Computed values

CoRh$_{2}$Se$_{2}$O$_{2}$ [Imma] by PET-OMAD-S (machine-learned potential) → bulk modulus B$_{0}$ 162 GPa
Ba3Sr3Ir3Al2Ga [Cm], -0.8% uniaxial strain along [010] by r²SCAN → cell volume per atom 35.0 Å3/atom
CaVO$_{2}$H [P4/mmm] by PBEsol+DMFT → largest long-lived d-shell local moment in the paramagnetic state 1.725 Bohr magnetons, maximum equal-time d-shell moment 2.169 Bohr magnetons, effective mass enhancement 5.052
Pb5Mg2Se2Te5 [R3m], +1.5% biaxial strain in the (0001) plane by r²SCAN → cell volume per atom 31.3 Å3/atom
SO$_{3}$ [P2$_{1}$/c], strained +6.75% in shear between [001] and [010] by DD-r²SCANH → theoretical band gap E$_{g}$ 10.09 eV
BeMg$_{3}$Te$_{4}$ [P$\bar{4}$m2] by HSE06 → theoretical band gap E$_{g}$ 3.17 eV
SbGa$_{4}$NAs$_{4}$ [R3m] by PBEsol → cell volume per atom 21.4 Å3/atom
Al$_{2}$TiO$_{5}$ [Pnnm], P = 5 GPa by HSE06 → theoretical min. direct gap 5.603 eV
CaGeTe$_{2}$ [P4/mmm] by TASK → CBM effective mass 0.07 mₑ
Cr$_{2}$MoVN$_{4}$ [P3m1], ordered, space group P3m1, 4% unlike pairs by WC (remark: doubtful: it includes the strain energy of another functional's geometry) → E$_{f}$ -1.05 eV atom⁻¹
BaPbAu2As2 [P-3m1], +1.6% biaxial strain in the (11-20) plane by r²SCAN → strain along the (11$\bar{2}$0) plane normal -1.276 %
Cd$_{4}$Cu$_{2}$S$_{5}$O [C2/m] by v2-sregTM → density of states N(E) averaged over approximately E$_{F}$ ± 0.4 eV 0.188 states/eV per atom
In$_{5}$Te$_{6}$ [C2/m] by r²SCAN → a 7.486 angstrom, unit cell dimension b 12.94 angstrom, c-axis length 7.506 angstrom, crystallographic density D$_{x}$ 6.495 g/cm^3, average nearest-neighbor distance ⟨d$_{NN}$⟩ 3.009 angstrom, angle between the a and c axes of the conventional cell 109.6 deg
IrNi3Cu2 [P-3m1] by PBEsol → lowest Γ-point phonon frequency excluding acoustic modes (imaginary reported as negative) 94.97 cm^-1
Pd$_{2}$Cu$_{3}$ [I4/mmm] by r²SCAN → cell volume per atom 12.9 Å3/atom
V$_{7}$Ag [I4/mmm] by MACE-MPA-0 (machine-learned potential) → elastic tensor component C$_{44}$ 39.23 GPa, ν$_{H}$ 0.367, speed of sound (longitudinal, polycrystalline) 5.339 km/s, S-wave velocity of the polycrystalline material 2.447 km/s, Debye temperature from elastic wave velocities 341.2 K
La3ScPt4 [P4/mmm] by PBEsol (remark: without LO-TO splitting) → highest Γ-point phonon frequency 232 cm^-1
CoPtCu3Al3 [P4mm], on the lattice of CoPtNi3Al3 by PBEsol → bulk modulus B$_{0}$ 213 GPa
Sc$_{4}$ZrFe$_{5}$ [P4/mmm], P = 4 GPa by HSE06 (remark: doubtful) → density of states N(E) averaged over approximately E$_{F}$ ± 0.2 eV 0.621 states/eV per atom, degree of spin polarisation around E$_{F}$ -26.71 %, largest single-site spin moment (m$_{max}$) 2.941 Bohr magnetons
Cu3Se2 [Cmcm] by PBEsol → density of states N(E) averaged over approximately E$_{F}$ ± 0.2 eV 0.555 states/eV per atom
MgCoNi$_{3}$O$_{8}$ [R$\bar{3}$m], -3% (11$\bar{2}$0) biaxial strain by HISS (remark: doubtful: the cell isn't fully relaxed) → density of states N(E) averaged over approximately E$_{F}$ ± 0.4 eV 0.386 states/eV per atom, elastic strain energy 14.65 meV atom⁻¹, half-trace of the in-plane stress tensor (compression negative) -8.070 GPa
Ba$_{3}$SiI$_{2}$ [Immm] by r²SCAN → density of states N(E) averaged over approximately E$_{F}$ ± 0.2 eV 0.144 states/eV per atom
Cd$_{3}$Be$_{2}$Se$_{5}$ [Imm2] by r²SCAN → theoretical min. direct gap 1.631 eV
Mg$_{2}$CdZnTe$_{4}$ [Cm] by r²SCANh → theoretical min. direct gap 2.357 eV
TiTa$_{3}$SSe$_{7}$ [Pm] by r²SCAN → density of states N(E) averaged over approximately E$_{F}$ ± 0.4 eV 0.597 states/eV per atom
BaGe7P10 [P1] by r²SCAN → cell volume per atom 22.1 Å3/atom
W2Ta3Ni [P4/mmm], +4.5% shear strain between [001] and [100] by PBEsol → density of states N(E) averaged over approximately E$_{F}$ ± 0.2 eV 0.931 states/eV per atom, elastic strain energy 7.916 meV atom⁻¹, shear stress component 3.577 GPa
BaMgAu [P$\bar{6}$2m], ε = +3% along [11$\bar{2}$0], all other strain components zero by TM (remark: doubtful: the cells may differ in a second way, such as a distortion that only some of them made, so their differences needn't come from the stated change) → density of states N(E) averaged over approximately E$_{F}$ ± 0.2 eV 0.752 states/eV per atom
C$_{6}$H$_{2}$F$_{4}$O$_{2}$ [P2$_{1}$/c], (010) plane strained biaxially by +3%, remaining dimensions unchanged by HSE06+D3(BJ) (remark: without LO-TO splitting) → highest Γ-point phonon frequency 3583 cm^-1
LiFeC$_{2}$O$_{6}$ [R$\bar{3}$] by PBEsol+SOC (remark: not the ground state) → net magnetization 0.50 μB per atom
Ga3BAs4 [Cm] by SevenNet-l3i5+D3(BJ) (machine-learned potential) → VRH shear modulus G 28.25 GPa, E$_{Hill}$ 72.36 GPa, ν$_{H}$ 0.281, empirically estimated Vickers hardness 4.266 GPa, speed of sound (longitudinal, polycrystalline) 4.127 km/s, S-wave velocity of the polycrystalline material 2.280 km/s
Li$_{6}$UO$_{6}$ [R$\bar{3}$m], +1% (0001) biaxial strain by r²SCAN+D4 → elastic strain energy 1.338 meV atom⁻¹, half-trace of the in-plane stress tensor (compression negative) 1.866 GPa